Computed values

Nb-site Co (Co_{Nb}) in WC-type NNb (substituted fraction x = 1/18) was studied in GGA-PBEsol, where its density of states N(E) averaged over approximately E_F ± 0.4 eV equals 0.210 states/eV per atom.
Within r²SCAN-L, a neutral C-on-Mo antisite (C_{Mo}) (site 1 of 2) in C3MoSiTi [#156] (48-atom supercell, elemental reference states) (remark: doubtful: it includes the strain energy of another functional's geometry) is found to have an energy of formation of 1.23 eV.
Within r²SCAN, AgIrNi6 [#123] is found to have a density of states N(E) averaged over approximately E_F ± 0.4 eV of 1.019 states/eV per atom, a spin polarization near the Fermi level of -56.50 % and a maximum site-projected spin moment of 0.948 μ_B.
The (100) surface of BaTiNiAs2 [I-4m2] (10.0 Å film) was studied in HSE, where its calculated band gap E_g equals 0.00 eV.
Within HSE, AuCrTe2(10-10) surface [#166] (5.7 Å thin film) (remark: doubtful: it includes the strain energy of another functional's geometry) is found to have a surface energy σ of 0.51 J m-2.
Within MACE-MPA-0 (machine-learned potential), Co12Mn2MoV [#44] is found to have an average volume per atom of 11.3 Å³/atom.
RuTa5 [#123] was studied in HSE, where its density of states N(E) averaged over approximately E_F ± 0.4 eV equals 0.583 states/eV per atom.
ordered Sc0.375Ga0.625N [#119] was studied in GGA-PBEsol, where its k (193 nm) equals 2.090, its directionally averaged long-wavelength refractive index equals 2.554 and its refractive index difference n_e − n_o equals 0.009.
Within LDA, Ag3In(100) surface [#139] (4.2 Å thin film) (remark: doubtful: it includes the strain energy of another functional's geometry) is found to have a surface energy σ of 1.12 J m-2.
Within r²SCAN, Hf substituting for Y (site 2 of 3) in LaY5N6 [C2/m] (1 in 20) is found to have a substitutional energy of -0.32 eV.
Ge3Si3N8 [P3] was studied in GGA-PBEsol, where its calculated max. energy gap near E_F equals 3.345 eV and its calculated E_LUMO − E_HOMO equals 3.345 eV.
Within HSE, ordered Sc0.625Al0.375N [#81] is found to have a lattice parameter along the a axis of 4.709 Å and a lattice parameter c of 9.228 Å.